Computed values

Compound; Case; Method; Remark; Result
a-SiO2 (4.1 OH/nm²); "reaction O-[C4H12NSi]* + Ti(NMe2)4 → O-Ti(NMe2)3* + [C4H12NSi]NMe2 (Ti(NMe2)4 = tetrakis(dimethylamido)titanium) at a full inhibitor layer of bis(dimethylamino)dimethylsilane (bound by SiMe2(NMe2)2 + H* → SiC4H12N* + C2H7N; 2.1 per nm²), 10 Pa gas pressure, 1.45 nm² cell"; transition-state theory on rev-vdW-DF2//r2SCAN+rVV10; "not checked against measurements; an unconfirmed saddle; one patch of a glass that a learned potential made; the slab has a lower form; with estimated vibrations"; "log10 of the net rate per site in s⁻¹, ignoring competing reactions (150 °C) -25.0; log10 of the net rate per site in s⁻¹, ignoring competing reactions (250 °C) -21.0; log10 of the net rate per site in s⁻¹, ignoring competing reactions (350 °C) -18.2"
clean Cu(111) surface; "reaction Hf(NMe2)4 → C8H23HfN4* + H* (by C-H scission; Hf(NMe2)4 = tetrakis(dimethylamido)hafnium) at a full inhibitor layer of 1-octanethiol (bound by OctSH → C8H17S* + ½ H2; 6.1 per nm²), 10 Pa gas pressure, 1.48 nm² cell"; transition-state theory on optB88-vdW//r2SCAN+rVV10; "not checked against measurements; a structure isn't fully relaxed; a surface atom is drawn up, over an unknown barrier; from a constrained structure, not a true saddle; its electronic state is in doubt; the final products' energy is unknown; with estimated vibrations"; "log10 of the net rate per site in s⁻¹, ignoring competing reactions (150 °C) -48.9; log10 of the net rate per site in s⁻¹, ignoring competing reactions (250 °C) -40.6; log10 of the net rate per site in s⁻¹, ignoring competing reactions (350 °C) -34.9"
clean W(110) surface; "reaction Mo(NtBu)2(NMe2)2 → Mo(NtBu)2(NMe2)* + NMe2* (Mo(NtBu)2(NMe2)2 = bis(tert-butylimido)bis(dimethylamido)molybdenum) at a full inhibitor layer of aniline (bound by aniline → C6H6N* + ½ H2; 2.0 per nm²), less one molecule per cell,, 10 Pa gas pressure, 1.48 nm² cell"; transition-state theory on rev-vdW-DF2//r2SCAN+rVV10; "not checked against measurements; with estimated vibrations"; "log10 of the net rate per site in s⁻¹, ignoring competing reactions (150 °C) 4.2; log10 of the net rate per site in s⁻¹, ignoring competing reactions (250 °C) 4.1; log10 of the net rate per site in s⁻¹, ignoring competing reactions (350 °C) 2.5"
a-HfO2 (6.7 OH/nm²); "reaction [C5H7O2]* + Hf(NEtMe)4 → NEtMe* + [C5H7O2]Hf(NEtMe)3* (Hf(NEtMe)4 = tetrakis(ethylmethylamido)hafnium) at a full inhibitor layer of acetylacetone (enol) (bound by Hacac + OH* → C5H7O2* + H2O; 3.3 per nm²), less one molecule per cell,, 10 Pa gas pressure, 1.19 nm² cell"; transition-state theory on HSE06-D3(BJ)//r2SCAN+rVV10; "not checked against measurements; crowded by its periodic images; from a constrained structure, not a true saddle; one patch of a glass that a learned potential made; other bonds change too; the product can fall back, so it assumes a further step that takes 1 s; with estimated vibrations"; "log10 of the net rate per site in s⁻¹, ignoring competing reactions (150 °C) -26.8; log10 of the net rate per site in s⁻¹, ignoring competing reactions (250 °C) -23.3; log10 of the net rate per site in s⁻¹, ignoring competing reactions (350 °C) -21.1"
amorphous Si3N4 with 4.3 NH2 and 4.3 NH per nm²; "reaction [C2H3O2]* + HfCp(NMe2)3 → NMe2* + [C2H3O2]Hf(C5H5)(NMe2)2 (HfCp(NMe2)3 = (cyclopentadienyl)tris(dimethylamido)hafnium) at a full inhibitor layer of acetic acid (bound by AcOH + NH2* → C2H3O2* + NH3; 4.3 per nm²), less one molecule per cell,, 1.16 nm² cell, gas at 10 Pa"; transition-state theory on optB88-vdW//r2SCAN+rVV10; "not checked against measurements; from a constrained structure, not a true saddle; its edge-sharing tetrahedra may be unusually reactive; one patch of a glass that a learned potential made; the separated products may be too high; the slab has a lower form; with estimated vibrations"; "log10 of the net rate per site in s⁻¹, ignoring competing reactions (150 °C) -12.4; log10 of the net rate per site in s⁻¹, ignoring competing reactions (250 °C) -11.0; log10 of the net rate per site in s⁻¹, ignoring competing reactions (350 °C) -10.0"
TiN (100), bare; reaction HfCp(NMe2)3 → Hf(C5H5)(NMe2)2* + NMe2* (HfCp(NMe2)3 = (cyclopentadienyl)tris(dimethylamido)hafnium), 10 Pa gas pressure, 1.16 nm² cell; transition-state theory on r2SCAN+rVV10; "this method missed its lab check on sticking probabilities; a higher saddle may lie on the way; crowded by its periodic images; the product can fall back, so it assumes a further step that takes 1 s"; "log10 of the net rate per site in s⁻¹, ignoring competing reactions (150 °C) 2.2; log10 of the net rate per site in s⁻¹, ignoring competing reactions (250 °C) 2.0; log10 of the net rate per site in s⁻¹, ignoring competing reactions (350 °C) -1.2; log10 of the net rate per site in s⁻¹, ignoring competing reactions (450 °C) -3.7"
a-Al2O3 (7.2 OH/nm²); reaction SiMe2Cl2 → SiMe2Cl* + Cl* (SiMe2Cl2 = dichlorodimethylsilane), 10 Pa gas pressure, 1.11 nm² cell; transition-state theory on rev-vdW-DF2//r2SCAN+rVV10; "this method missed its lab check on sticking probabilities; a lower path may exist; a product has no bond to the surface, and might desorb; one patch of a glass that a learned potential made; the product can fall back, so it assumes a further step that takes 1 s; the slab has a lower form; with estimated vibrations"; "log10 of the net rate per site in s⁻¹, ignoring competing reactions (150 °C) -6.0; log10 of the net rate per site in s⁻¹, ignoring competing reactions (250 °C) -5.0; log10 of the net rate per site in s⁻¹, ignoring competing reactions (350 °C) -4.5; log10 of the net rate per site in s⁻¹, ignoring competing reactions (450 °C) -5.3"
bare Ru(0001); "reaction Ti(NMe2)4 → C8H23N4Ti* + H* (by C-H scission; Ti(NMe2)4 = tetrakis(dimethylamido)titanium) at a full inhibitor layer of bis(dimethylamino)dimethylsilane (bound by SiMe2(NMe2)2 → SiC6H17N2* + ½ H2; 1.9 per nm²), less one molecule per cell,, 1.57 nm² cell, gas at 10 Pa"; transition-state theory on rev-vdW-DF2//r2SCAN+rVV10; "not checked against measurements; assumes that the H is carried off; with estimated vibrations"; "log10 of the net rate per site in s⁻¹, ignoring competing reactions (150 °C) -0.8; log10 of the net rate per site in s⁻¹, ignoring competing reactions (250 °C) -1.9; log10 of the net rate per site in s⁻¹, ignoring competing reactions (350 °C) -2.7"
Cu2O(100) model of the Cu native oxide, with 5.6 bridging OH sites per nm²; "reaction C2H5O* + H2 → EtOH + H* at a full inhibitor layer of ethanol (bound by EtOH + OH* → C2H5O* + H2O; 5.6 per nm²), 10 Pa gas pressure, 1.43 nm² cell"; transition-state theory on r2SCAN+rVV10; this method missed its lab check on layers' densities and losses; "log10 of the net rate per site in s⁻¹, ignoring competing reactions (150 °C) -10.5; log10 of the net rate per site in s⁻¹, ignoring competing reactions (250 °C) -8.0; log10 of the net rate per site in s⁻¹, ignoring competing reactions (350 °C) -6.3; log10 of the net rate per site in s⁻¹, ignoring competing reactions (450 °C) -5.0"
clean Mo(110) surface; "reaction MoCl5 → MoCl4* + Cl* at a full inhibitor layer of N,N-dimethylaniline (bound by PhNMe2 → C8H10N* + ½ H2; 2.0 per nm²), less one molecule per cell,, 10 Pa gas pressure, 1.54 nm² cell"; transition-state theory on rev-vdW-DF2//r2SCAN+rVV10; "not checked against measurements; an upper limit; other bonds change too; with estimated vibrations"; "log10 of the net rate per site in s⁻¹, ignoring competing reactions (250 °C) 4.1; log10 of the net rate per site in s⁻¹, ignoring competing reactions (400 °C) 4.1; log10 of the net rate per site in s⁻¹, ignoring competing reactions (550 °C) 4.0"
amorphous MoO3, OH coverage 4.1 nm⁻² (native MoOx model); reaction HfCp2Cl2 → Hf(C5H5)2Cl* + Cl* (HfCp2Cl2 = dichlorobis(cyclopentadienyl)hafnium), 10 Pa gas pressure, 1.46 nm² cell; transition-state theory on optB88-vdW//r2SCAN+rVV10; "r2SCAN+rVV10 missed its lab check on sticking probabilities; a higher saddle may lie on the way; no saddle was found; one patch of a glass that a learned potential made; the product can fall back, so it assumes a further step that takes 1 s; with estimated vibrations"; "log10 of the net rate per site in s⁻¹, ignoring competing reactions (150 °C) 1.8; log10 of the net rate per site in s⁻¹, ignoring competing reactions (250 °C) -1.3; log10 of the net rate per site in s⁻¹, ignoring competing reactions (350 °C) -3.4; log10 of the net rate per site in s⁻¹, ignoring competing reactions (450 °C) -4.9"
amorphous WO3 with 4.1 OH/nm² (model of the native oxide on W); "reaction Ru(tmm)(CO)3 → Ru(tmm)(CO)2* + CO (Ru(tmm)(CO)3 = tricarbonyl(trimethylenemethane)ruthenium) at a full inhibitor layer of acetic acid (bound by AcOH + OH* → C2H3O2* + H2O; 3.4 per nm²), 10 Pa gas pressure, 1.46 nm² cell"; transition-state theory on optB88-vdW//r2SCAN+rVV10; "not checked against measurements; from a constrained structure, not a true saddle; one patch of a glass that a learned potential made; with estimated vibrations"; "log10 of the net rate per site in s⁻¹, ignoring competing reactions (150 °C) -9.0; log10 of the net rate per site in s⁻¹, ignoring competing reactions (250 °C) -7.5; log10 of the net rate per site in s⁻¹, ignoring competing reactions (350 °C) -6.3"
hydroxylated m-ZrO2(-111) with 4.5 × 10¹⁴ bridging OH/cm²; reaction O-H* + Hf(MeCp)2Me2 → O-Hf(MeCp)2Me* + CH4 (Hf(MeCp)2Me2 = dimethylbis(methylcyclopentadienyl)hafnium), 10 Pa gas pressure, 1.33 nm² cell; transition-state theory on r2SCAN+rVV10; "this method missed its lab check on sticking probabilities; a lower path may exist"; "log10 of the net rate per site in s⁻¹, ignoring competing reactions (150 °C) 4.1; log10 of the net rate per site in s⁻¹, ignoring competing reactions (250 °C) 3.5; log10 of the net rate per site in s⁻¹, ignoring competing reactions (350 °C) 2.7; log10 of the net rate per site in s⁻¹, ignoring competing reactions (450 °C) 2.0"
bare Co(0001); "reaction Ru(tmm)(CO)3 → C7H5O3Ru* + H* (by C-H scission; Ru(tmm)(CO)3 = tricarbonyl(trimethylenemethane)ruthenium) at a full inhibitor layer of 3-hexyne (bound by hexyne → C6H9* + ½ H2; 3.4 per nm²), 1.47 nm² cell, gas at 10 Pa"; transition-state theory on optB88-vdW//r2SCAN+rVV10; "not checked against measurements; assumes that the H is carried off; from a constrained structure, not a true saddle; the top may be a constrained point on the way into the layer; with estimated vibrations"; "log10 of the net rate per site in s⁻¹, ignoring competing reactions (150 °C) -23.9; log10 of the net rate per site in s⁻¹, ignoring competing reactions (250 °C) -19.8; log10 of the net rate per site in s⁻¹, ignoring competing reactions (350 °C) -17.0"